| compound | space group | functional | E_f [eV per atom] |
|---|---|---|---|
| HfGeO4 | I41/a | r²SCAN | -2.83 |